First-principles data

r2SCAN+U predicts that orthorhombic La3Mn2As2F7 in Imm2 has a density of 5.15 g/cm³ and an energy above competing phases of 9 meV/atom.